With r2SCAN with HSE06 band edges + a polaron self-interaction correction, we obtain for substitutional F on the O site (FO) in zircon (ZrSiO₄) (remark: a charge may not be stable; such peaks were too low in GaN; this method missed its lab check on levels) an E_em (radiative h⁺ capture, initial charge 0) of 4.47 eV.